{"formula": "sodium triniobate", "sg": "P2₁/c, no. 14", "xc": "Boltzmann equation in r²SCAN", "proportion of κL due to wave-like phonon tunnelling at room temperature (Boltzmann equation, r2SCAN) [%]": 21.61, "r2SCAN anisotropy ratio (max/min) of the lattice thermal conductivity κL at room temperature": 1.82, "lowest directional κL at room temperature (r2SCAN) [W m-1 K-1]": 2.30, "mean fractional phonon linewidth ⟨Γ/ω⟩ at room temperature from r²SCAN [%]": 2.4, "directionally averaged lattice thermal conductivity κL at room temperature from the r2SCAN phonon BTE [W m-1 K-1]": 3.08}
{"formula": "Ba2GeSe", "sg": "Cmcm", "xc": "Boltzmann equation in r²SCAN+rVV10", "proportion of κL due to wave-like phonon tunnelling at room temperature (Boltzmann equation, r2SCAN) [%]": 2.20, "r2SCAN Boltzmann-equation mean phonon linewidth relative to frequency at room temperature [%]": 1.43}
{"formula": "FO₂Sb", "sg": "Cc, no. 9", "xc": "Boltzmann equation in r²SCAN", "proportion of κL due to wave-like phonon tunnelling at room temperature (Boltzmann equation, r2SCAN) [%]": 2.00, "κL anisotropy (max/min) at room temperature from the r²SCAN phonon BTE": 1.89, "lowest directional κL at room temperature (r2SCAN, phonon BTE) [W m-1 K-1]": 9.66, "r2SCAN Boltzmann-equation mean phonon linewidth relative to frequency at room temperature [%]": 2.00, "κl,avg at room temperature (r²SCAN) [W m-1 K-1]": 12.98}
{"formula": "CsTbTe₄", "sg": "P4/nbm, no. 125", "xc": "Boltzmann equation in r²SCAN", "proportion of κL due to wave-like phonon tunnelling at room temperature (Boltzmann equation, r2SCAN) [%]": 9.40, "κL anisotropy (max/min) at room temperature from the r²SCAN phonon BTE": 2.69, "lowest directional κL at room temperature (r2SCAN, phonon BTE) [W m-1 K-1]": 0.46, "r2SCAN Boltzmann-equation mean phonon linewidth relative to frequency at room temperature [%]": 2.65, "κl,avg at room temperature (r²SCAN) [W m-1 K-1]": 0.982}
{"formula": "zinc-blende GaP", "sg": "F-43m", "experiment": "thermal conductivity 110 W/(m K) (300 K)", "xc": "Boltzmann equation in r²SCAN+rVV10", "proportion of κL due to wave-like phonon tunnelling at room temperature (Boltzmann equation, r2SCAN) [%]": 0.41, "κL anisotropy (max/min) at room temperature from the r²SCAN phonon BTE": 1.00, "lowest directional κL at room temperature (r2SCAN, phonon BTE) [W m-1 K-1]": 106.37, "r2SCAN Boltzmann-equation mean phonon linewidth relative to frequency at room temperature [%]": 0.52, "directionally averaged lattice thermal conductivity κL at room temperature from the r2SCAN phonon BTE [W m-1 K-1]": 106.37}
{"formula": "Ac₂MnO₅", "sg": "Pnma, no. 62", "xc": "Boltzmann equation in r²SCAN", "proportion of κL due to wave-like phonon tunnelling at room temperature (Boltzmann equation, r2SCAN) [%]": 24.53, "mean fractional phonon linewidth ⟨Γ/ω⟩ at room temperature from r²SCAN [%]": 3.4}
{"formula": "wolframite InTaO4", "sg": "P2/c", "xc": "Boltzmann equation in r²SCAN", "proportion of κL due to wave-like phonon tunnelling at room temperature (Boltzmann equation, r2SCAN) [%]": 2.60, "r2SCAN anisotropy ratio (max/min) of the lattice thermal conductivity κL at room temperature": 1.68, "lowest directional κL at room temperature (r2SCAN) [W m-1 K-1]": 9.54, "mean fractional phonon linewidth ⟨Γ/ω⟩ at room temperature from r²SCAN [%]": 1.4, "directionally averaged lattice thermal conductivity κL at room temperature from the r2SCAN phonon BTE [W m-1 K-1]": 12.76}
{"formula": "ZnAl2O4 spinel", "sg": "Fd-3m", "experiment": "thermal conductivity 27.3 W/(m K) (ceramic, 97.0% dense, xenon flash)", "xc": "Boltzmann equation in r²SCAN", "proportion of κL due to wave-like phonon tunnelling at room temperature (Boltzmann equation, r2SCAN) [%]": 3.32, "κL anisotropy (max/min) at room temperature from the r²SCAN phonon BTE": 1.00, "lowest directional κL at room temperature (r2SCAN, phonon BTE) [W m-1 K-1]": 29.18, "r2SCAN Boltzmann-equation mean phonon linewidth relative to frequency at room temperature [%]": 0.80, "directionally averaged lattice thermal conductivity κL at room temperature from the r2SCAN phonon BTE [W m-1 K-1]": 29.18}